First-principles data

Task: estimate the r2SCAN result for interstitial Ti in α-quartz GeO2 (space group P3121).
Answer: titanium Bader net charge at a total defect charge of +4 2.35 e, titanium Bader net charge at a total defect charge of +2 2.30 e, titanium Bader net charge at a total defect charge of +1 2.01 e and titanium Bader net charge at a total defect charge of 0 2.31 e